First-principles data

transition-state theory on rev-vdW-DF2//r2SCAN+rVV10 predicts that tetrakis(ethylmethylamido)hafnium adsorbed on bare W(110) (1.13 nm² cell) (remark: this method missed its lab check on desorption; crowded by its periodic images) has an Arrhenius parameter Ea of molecular desorption at 250 °C of 3.23 eV, a decadic logarithm of the molecular desorption rate constant in s⁻¹ at 150 °C of -14.5, a decadic logarithm of the molecular desorption rate constant in s⁻¹ at 250 °C of -7.1, a decadic logarithm of the molecular desorption rate constant in s⁻¹ at 350 °C of -2.2 and a decadic logarithm of the molecular desorption rate constant in s⁻¹ at 450 °C of 1.4.
transition-state theory on optB88-vdW//r2SCAN+rVV10 gives MoO2Cl2 adsorbed on a full inhibitor layer of benzotriazole (bound by benzotriazole → C6H5N3*; 2.0 per nm²) on bare molybdenum(110) (in-plane cell area 1.54 nm²) (remark: not checked against measurements; with estimated vibrations) an Arrhenius parameter Ea of molecular desorption at 400 °C of 2.73 eV, a decadic logarithm of the molecular desorption rate constant in s⁻¹ at 250 °C of -8.2, a decadic logarithm of the molecular desorption rate constant in s⁻¹ at 400 °C of -2.3 and a decadic logarithm of the molecular desorption rate constant in s⁻¹ at 550 °C of 1.4.
transition-state theory on r2SCAN+rVV10 predicts that dicarbonyl(cyclopentadienyl)(ethyl)ruthenium adsorbed on a full inhibitor layer of acetic acid (bound by AcOH + NH2* → C2H3O2* + NH3; 4.3 per nm²), less one molecule per cell, on amorphous Si3N4 with 4.3 NH2 and 4.3 NH per nm² (1.16 nm² cell) (remark: not checked against measurements; one patch of a glass that a learned potential made; the slab has a lower form; with estimated vibrations) has an Arrhenius parameter Ea of molecular desorption at 250 °C of 0.75 eV, a lg(A/s⁻¹) for desorption of the undissociated molecule, T = 250 °C of 17.9, a decadic logarithm of the molecular desorption rate constant in s⁻¹ at 150 °C of 9.0, a decadic logarithm of the molecular desorption rate constant in s⁻¹ at 250 °C of 10.7 and a decadic logarithm of the molecular desorption rate constant in s⁻¹ at 350 °C of 11.9.
transition-state theory on optB88-vdW//r2SCAN+rVV10 predicts that bis(cyclopentadienyl)ruthenium adsorbed on a full inhibitor layer of butanal (bound by butanal → C4H7O* + ½ H2; 5.6 per nm²), less one molecule per cell, on clean TiN (100) facet (in-plane cell area 1.78 nm²) (remark: not checked against measurements; with estimated vibrations) has an Arrhenius parameter Ea of molecular desorption at 250 °C of 0.64 eV, a decadic logarithm of the molecular desorption rate constant in s⁻¹ at 150 °C of 8.6, a decadic logarithm of the molecular desorption rate constant in s⁻¹ at 250 °C of 10.1 and a decadic logarithm of the molecular desorption rate constant in s⁻¹ at 350 °C of 11.1.